First-principles data

We ran TASK on a Si vacancy with added 2 H near the interface of amorphous SiO2 on amorphous InGaZnO4 (1.8 Å into the amorphous SiO2 from interface 1) (remark: one site in one model; includes a wider rearrangement of the stack; the same calculation in HSE06 missed its lab check) and found that its defect level (+2/0) above EV of a-InGaZnO4 is 1.06 eV.